DFT results

r2SCAN+rVV10 run on wurtzite GaN with Sr on 8.33% of the cation sites and Ge on 8.33% of the cation sites, stress-free, one quasi-random Ga40Sr4Ge4N48 cell finished: ECN(N) = 3.7, average length of bonds to N = 1.947 Å
GGA-PBEsol run on tetragonal P42/nmc HfO₂, epitaxially strained to the (101) plane of the polar phase at -2% biaxial strain, in its own lowest-energy orientation (remark: not checked against measurements) finished: pseudocubic short-axis length = 4.917 Å, intermediate pseudo-cubic cell parameter = 5.073 Å, pseudocubic long-axis length = 5.190 Å
r²SCAN run on substitutional N at the O site in a-InGaZnO with In:Ga:Zn = 4:1:1, in place of an O atom that had three In nearest neighbors at 2.08, 2.12 and 2.13 Å (remark: a learned potential made the glass; not checked against measurements, and a related check on crystals missed; the RPA puts such levels lower in energy; one site in one model; in a larger cell the conduction band may take its electrons) finished: E_c − ε(+1/-1) = -0.04 eV
transition-state theory on ωB97M-V//r2SCAN+rVV10 (no better than guessing on published processes) run on Si0.5Ge0.5(100)-(2×1), with one H on each dimer atom versus amorphous SiO2 with 4.1 OH per nm², initial uptake of methylsilane with no inhibitor, precursor at 10 Pa (remark: r2SCAN+rVV10 missed its lab check on sticking probabilities; first steps on ideal surfaces, not a film's selectivity; one patch of a glass that a learned potential made; the slab has a lower form; this approach missed its lab check on selectivity) finished: log10 of the uptake rate on H-terminated SiGe over that on SiO2 (400 °C) = -2.8, log10 of the uptake rate on H-terminated SiGe over that on SiO2 (500 °C) = -2.2, log10 of the uptake rate on H-terminated SiGe over that on SiO2 (600 °C) = -2.5
ωB97M-V//ωB97X-D3(BJ) run on WF⁻ + NH₂ dissociation channel of gas-phase WF(NH₂)⁻ (remark: not checked against measurements) finished: dissociation energy at 0 K = 4.07 eV
ωB97X-D3(BJ) run on intermediate of the gas-phase ligand exchange Rh(acac)3 + BH3 → RhH(acac)2 + BH2OC(CH3)(CHC(CH3)(O)), singlet, with both the old and the new bonds; acac: acetylacetonate finished: entropy difference ΔS vs. free reactants (298 K, 1 bar) = -140.6 J/(mol K), bond length d_Rh–B of the additional bond between the two reacting species = 2.57 Å, Mayer bond order (MBO) of the additional Rh–B bond linking the reactants = 0.25, sum of Hirshfeld charges on the atoms of the first reactant = 0.21 e
r²SCAN run on β-gallia (C2/m, No. 12), complex of an interstitial H atom and Al replacing Ga, Cs-symmetric center with net charge +1 at a 6-coordinated gallium position finished: H-O bond distance at the defect site = 0.973 Å, H···O distance from the defect H atom to the nearest acceptor it points toward = 2.2 Å, average Al–O bond length over 3 bonds to the defect Al = 1.888 Å, total magnetic moment (spin contribution) = 0 μB
non-spin-polarized r2SCAN+rVV10//rev-vdW-DF2 in VASP run on CHCHO* dissociation into HCO* and CH* on Rh(111) (remark: the same calculation in rev-vdW-DF2 missed its lab check; these minima needn't be the lowest) finished: forward activation energy from the local minimum immediately preceding the transition state = 0.539 eV, reverse E_a from the product-side minimum next to the TS = 0.876 eV